diffusion of the pair of substitutional Cl and a vacancy on Si sites along the Σ5 (210)[001] symmetric tilt grain boundary in fluorite NiSi2 by DFT-r2SCAN (remark: not checked against measurements) → segregation energy from the same defect in bulk NiSi2 (negative if bound) -1.28 eV